reduced-density amorphous InGaZnO4 (ρ = 4.75 g cm⁻³), In atom (neighbours O at 2.05, 2.07, 2.10, 2.17 and 2.35 Å; nearest metal Zn at 2.91 Å; 4.66 Å from the defect) at interstitial H (charge 0; as H on metal; nearest metals Zn at 1.7 Å, Ga at 2.0 Å, Zn at 3.3 Å, Zn at 3.7 Å and In at 3.7 Å) / HSE06 on r2SCAN geometries (remark: a learned potential made the glass; the structure isn't a minimum in HSE06; this form is never the stable one in HSE06) / s-projected atomic spin population (PAW sphere): -0.002 electrons / atomic p spin population (PAW sphere): -0.002 electrons / on-site d spin population (PAW sphere): 0.003 electrons